Simulation summary

When Ca3Pd3Ga8 (Immm) is calculated with r2SCAN meta-GGA, the ρ_calc is 6.36 g/cm³, the formation energy ΔEcp relative to the most competing phases is 15 meV atom⁻¹, the energy of cohesion is 3.60 eV/atom and the electronic density of states at the Fermi level N(EF) is 0.28 per eV per atom.

When LiHo3GeS7 (P6_3, No. 173) is calculated with r2SCAN meta-GGA, the E_form is -1.8 eV/atom.

When LaAu3In4 (P4/mmm, No. 123) is calculated with r2SCAN meta-GGA, the ρ_calc is 10.35 g/cm³, the formation energy ΔEcp relative to the most competing phases is 2 meV atom⁻¹, the energy of cohesion is 3.53 eV/atom and the electronic density of states at the Fermi level N(EF) is 0.42 per eV per atom.

When Rb3TlF6 (I4/mmm) is calculated with HSE06 hybrid DFT, the calculated minimum direct band gap is 5.87 eV.

When Na3LaO3 (Pm-3m, No. 221) is calculated with r2SCAN meta-GGA, the E_form is -2.2 eV/atom.

When the CaTaN2 (10-14) surface (R-3m, No. 166) is calculated with DFT (PBEsol), the surface energy γ is 1.0 J m-2.

We ran DD-r²SCANH on SO2 (sulphur dioxide) (Aea2, No. 41) and found that its DD-r²SCANH direct–fundamental gap difference Eg,dir − Eg is 0.79 eV.

We ran r²SCAN+U on orthorhombic Cr2Mo3O12 (Pbcn) and found that its ρ_calc is 3.55 g/cm³ and its formation energy ΔEcp relative to the most competing phases is -21 meV atom⁻¹.

When Mg2SiO4 (Fd-3m) is calculated with r2SCAN meta-GGA, the net magnetic moment μ is 0.0 μB per atom.

When MgFeGaO4 (Imma, No. 74) is calculated with r²SCAN+U, the ρ_calc is 4.78 g/cm³ and the formation energy ΔEcp relative to the most competing phases is 38 meV atom⁻¹.

When the TeCl (40-3) surface (C2/m, No. 12) is calculated with r²SCAN+rVV10, the surface energy γ is 0.2 J m-2.

We ran r2SCAN meta-GGA on Nb4AlC2 (P6_3/mmc, No. 194) and found that its E_form is -0.6 eV/atom.